First-principles data

Q: What does r²SCAN give for Ba$_{3}$SSe$_{2}$ (P$\bar{3}$m1) (same cell size and shape as Pb$_{3}$SSe$_{2}$)?
A: The calculated minimum direct energy gap is 1.972 eV.

Q: What does r²SCAN give for Zr$_{2}$AgZn$_{6}$ (P6/mmm)?
A: The phonon-limited basal-plane resistivity at 300 K is 107.6 uOhm cm, the e-ph resistivity at 300 K (I ∥ c) is 34.14 uOhm cm, the total EPC strength λ is 0.796 and the average distance an electron travels between collisions at 300 K is 2.569 nm.

Task: estimate the GW (G0W0@r²SCAN) result for CdAs$_{2}$ (I4$_{1}$22).
Answer: calculated energy gap 0.85 eV
In experiments on CdAs2 (I4122), the band gap is 1.0 eV (approximate value, crystalline).

Task: estimate the r²SCAN+D3(BJ) result for ordered In$_{0.5}$Al$_{0.5}$Ag$_{3}$ (P4/mmm).
Answer: cell volume per atom 17.1 Å³ per atom

Task: estimate the SCAN+rVV10 result for InB4N5 (Imm2) (at 4.5 GPa).
Answer: cell volume per atom 7.2 Å³ per atom

Task: estimate the GGA-PBEsol result for Mg$_{3}$Cd$_{2}$ZnSe$_{6}$ (P3m1).
Answer: Θ$_{D}$ (elastic) 213.7 K

Task: estimate the HSE result for TiNiIrSn (I-4m2).
Answer: largest single-site spin moment (m$_{max}$) 0.804 μB

Task: estimate the PBEsol+DMFT result for TiAl$_{2}$Si (I$\bar{4}$m2).
Answer: maximum long-time d-shell magnetic moment in the paramagnetic phase 0.054 μB, instantaneous d-shell moment (maximum over sites) 1.651 μB and mass enhancement factor 1.115

Task: estimate the GGA-PBEsol result for CoNi$_{5}$ (Cmmm) (same cell size and shape as CoCu$_{5}$).
Answer: total magnetic moment per atom 0.84 μB per atom

Task: estimate the r²SCAN result for ordered Zn$_{0.25}$Hg$_{0.75}$Se (I$\bar{4}$2m) (same cell size and shape as CdHg$_{3}$Se$_{4}$).
Answer: nearest-neighbor distance averaged over all atoms 2.595 Å and ⟨d$_{NN}$⟩ (Zn site, 4-fold coordination) 2.515 Å

Task: estimate the r²SCAN result for ordered ZnS$_{0.8}$Te$_{0.2}$ (I$\bar{4}$).
Answer: harmonic average of the effective mass of holes over crystal directions 0.382 mₑ

Task: estimate the r²SCAN result for NbNiCu2 (Pmmn).
Answer: total EPC strength λ 0.418 and average distance an electron travels between collisions at 300 K 4.400 nm

Q: What does GAM give for InGaYP$_{3}$ (P6$_{3}$mc)?
A: The electron band mass is 0.13 mₑ.

Q: What does GGA-PBEsol give for Ta$_{2}$AuMg (P4/mmm)?
A: The B$_{0}$ is 138 GPa.

Q: What does r²SCAN give for ordered InP$_{0.6}$As$_{0.4}$ (R3m)?
A: The lowest zone-centre optic mode frequency (negative when imaginary) is 34.66 cm-1, the average lattice thermal conductivity at 300 K is 28.60 W/mK, the basal-plane (⊥ c) lattice thermal conductivity at T = 300 K is 30.25 W/mK and the average lattice thermal conductivity of the isotopically pure crystal at 300 K is 28.69 W/mK.

Q: What does r²SCAN+rVV10 give for Hf$_{3}$ZrTi$_{2}$Au$_{3}$Cu$_{3}$ (Cmm2)?
A: The calculated energy gap is 0.00 eV.

Task: estimate the GGA-PBEsol result for ZnNi$_{5}$V$_{4}$O$_{16}$ (C2/m).
Answer: modulus of rigidity (Hill average) 64.24 GPa, Hill Young's modulus E$_{H}$ 167.8 GPa, highest zone-center phonon frequency of the computed cell 833.0 cm-1, largest single-site spin moment (m$_{max}$) 1.486 μB, formation energy referenced to the Cmce phases of Zn$_{3}$V$_{2}$O$_{8}$ and Ni$_{3}$V$_{2}$O$_{8}$ 2.471 meV per atom and Voigt-Reuss-Hill Poisson ratio ν$_{VRH}$ 0.306

Q: What does HSE12s+SOC give for Cs$_{2}$RbPF$_{6}$ (Fm$\bar{3}$m) (same cell size and shape as Cs$_{2}$RbAsF$_{6}$)?
A: The lowest zone-centre optic mode frequency (negative when imaginary) is -273.3 cm-1.

Q: What does GGA-PBEsol give for Mn$_{2}$SnO$_{4}$ (Cmmm) (remark: doubtful)?
A: The harmonic average of the effective mass of holes over crystal directions is 1.003 mₑ.

Task: estimate the GGA-PBEsol result for Ti$_{6}$CN$_{5}$ (R32).
Answer: cell volume per atom 9.7 Å³ per atom

Task: estimate the DFT-LDA result for HfIrRhNi (Pmmm).
Answer: cell volume per atom 13.9 Å³ per atom

Task: estimate the AM05 result for half-Heusler TiIrAs.
Answer: electron band mass 0.22 mₑ

Q: What does GGA-PBEsol give for ordered Mo$_{1.5}$W$_{0.5}$N (Pmm2) (+1% strain applied along the [001] axis)?
A: The lowest zone-centre optic mode frequency (negative when imaginary) is 133.1 cm-1.

Q: What does SOGGA11 give for LaAg$_{2}$Al$_{2}$ (I4/mmm)?
A: The ΔH$_{f}$ is -0.40 eV atom⁻¹.

Q: What does DFT-LDA give for Sc3GeO (Pm-3m)?
A: The cell volume per atom is 15.3 Å³ per atom.

Task: estimate the DFT-LDA result for Ba$_{4}$PBr$_{5}$ (Immm).
Answer: calculated energy gap 1.64 eV

Q: What does GGA-PBEsol give for Al$_{2}$Ir (Pmmm)?
A: The B$_{0}$ is 179 GPa.

Task: estimate the DFT-LDA result for SnSe2 (R-3m) (remark: doubtful: it relaxed to a cell whose proportions differ from the given one's by over 8%).
Answer: DOS within ~0.2 eV of E$_{F}$ 0.274 states/eV per atom and mean magnitude of the group velocity on the Fermi surface 3.484 10⁵ m/s

Q: What does r²SCAN give for ordered Mg$_{0.5}$Hg$_{0.5}$O (R$\bar{3}$m) (-1% strain applied along the [1$\bar{1}$00] axis)?
A: The cell volume per atom is 13.3 Å³ per atom.

Task: estimate the GGA-PBEsol result for KSbS$_{2}$ (C2/c) (-1.5% strain applied along the [010] axis).
Answer: cell volume per atom 28.4 Å³ per atom

Task: estimate the optPBE-vdW result for PbCd5S6 (R3).
Answer: electron band mass 0.26 mₑ

Q: What does DD-RSH-CAM give for Sr$_{2}$Sn (Fm$\bar{3}$m)?
A: The calculated minimum direct energy gap is 0.942 eV.